r2SCAN meta-GGA gives an O atom (bonded to 2 In and 1 Ga at 1.82 to 2.18 Å) (the lower in coupling of 2 such) in amorphous InGaZnO₄ cooled from the melt at 270 K/ps (pristine structure from quench run 3) (remark: such values missed their lab check; a learned potential made the glass) a ¹⁷O quadrupole coupling constant (C_Q) of 4.54 MHz and a η_Q of 0.27.